Calculations on orthorhombic AlHf4C2 (Cmcm) with r²SCAN yield a plasma energy in r2SCAN of 3.61 eV, a resistivity at 300 K of a square wire 8 nm wide in r2SCAN of 27.9 μΩ cm, a phonon-limited resistivity at 77 K by Ziman's formula of 4.55 μΩ cm, a Drude lifetime of the electrons at 300 K in r2SCAN of 11.5 fs, a rise of the phonon-limited resistivity with temperature at 300 K in r2SCAN of 0.407 % per K and a ratio of the highest to the lowest resistivity by direction in r2SCAN of 2.35. With r²SCAN, we obtain for hexagonal NbTiScB6 (P6mm) a plasma energy in r2SCAN of 3.65 eV, a resistivity at 300 K of a square wire 8 nm wide in r2SCAN of 30.5 μΩ cm, a phonon-limited resistivity at 77 K by Ziman's formula in r2SCAN of 0.44 μΩ cm, a Drude lifetime of the electrons at 300 K in r2SCAN of 33.6 fs, a rise of the phonon-limited resistivity with temperature at 300 K in r2SCAN of 0.533 % per K and a ratio of the highest to the lowest resistivity by direction in r2SCAN of 1.57. Calculations on tetragonal Al3MgAc (I-4m2) (spin-orbit: if heavy) with the bands' velocities (r2SCAN, with PBEsol's spin-orbit correction) yield a plasma energy in r2SCAN of 3.22 eV. With r²SCAN, we obtain for rhombohedral Os6VTiB16 (R3m) a plasma energy in r2SCAN of 2.91 eV, a resistivity at 300 K of a square wire 8 nm wide in r2SCAN of 52.8 μΩ cm, a phonon-limited resistivity at 77 K by Ziman's formula in r2SCAN of 4.89 μΩ cm, a Drude lifetime of the electrons at 300 K in r2SCAN of 12.4 fs, a rise of the phonon-limited resistivity with temperature at 300 K of 0.446 % per K and a ratio of the highest to the lowest resistivity by direction in r2SCAN of 2.10. Calculations on rhombohedral YLuAsTe (R3m) (spin-orbit: if heavy) with the bands' velocities (r2SCAN, with PBEsol's spin-orbit correction) yield a plasma energy in r2SCAN of 4.08 eV. With the bands' velocities (r2SCAN, with PBEsol's spin-orbit correction), we obtain for Ta3C2N (R-3m) (spin-orbit: if heavy) a plasma energy in r2SCAN of 3.11 eV. Calculations on trigonal Hf3TlS6 (P-3m1) with r²SCAN yield a plasma energy in r2SCAN of 2.37 eV, a resistivity at 300 K of a square wire 8 nm wide in r2SCAN of 124.7 μΩ cm, a phonon-limited resistivity at 77 K by Ziman's formula in r2SCAN of 33.47 μΩ cm, a Drude lifetime of the electrons at 300 K in r2SCAN of 5.6 fs, a rise of the phonon-limited resistivity with temperature at 300 K in r2SCAN of 0.348 % per K and a ratio of the highest to the lowest resistivity by direction of 194.56. Calculations on monoclinic PdNi3Si4 (P21/m) with r²SCAN yield a plasma energy in r2SCAN of 5.05 eV, a resistivity at 300 K of a square wire 8 nm wide in r2SCAN of 19.3 μΩ cm, a phonon-limited resistivity at 77 K by Ziman's formula in r2SCAN of 1.86 μΩ cm, a Drude lifetime of the electrons at 300 K of 13.6 fs, a rise of the phonon-limited resistivity with temperature at 300 K in r2SCAN of 0.380 % per K and a ratio of the highest to the lowest resistivity by direction in r2SCAN of 1.33. With the bands' velocities (r2SCAN, with PBEsol's spin-orbit correction), we obtain for orthorhombic Au2Pd7Y3 (Cmmm) (spin-orbit: if heavy) a plasma energy in r2SCAN of 3.49 eV. Calculations on SmNiZn2 (Cmcm) with r²SCAN yield a plasma energy in r2SCAN of 4.01 eV, a resistivity at 300 K of a square wire 8 nm wide in r2SCAN of 32.0 μΩ cm, a phonon-limited resistivity at 77 K by Ziman's formula in r2SCAN of 5.77 μΩ cm, a Drude lifetime of the electrons at 300 K in r2SCAN of 10.1 fs, a rise of the phonon-limited resistivity with temperature at 300 K in r2SCAN of 0.349 % per K and a ratio of the highest to the lowest resistivity by direction of 2.74.